{"compound": "CH3CH2I on Ru(0001) in the presence of preadsorbed acac (2.5 ligands/nm²)", "system": "1.59 nm² cell, acac: acetylacetonate", "method": "rev-vdW-DF2", "shortest bond from adsorbate I to surface Ru [Å]": 2.69, "C-H bond length within the adsorbate [Å]": 1.10, "C-C bond length within the adsorbate [Å]": 1.50, "C-I bond length within the adsorbate [Å]": 2.28}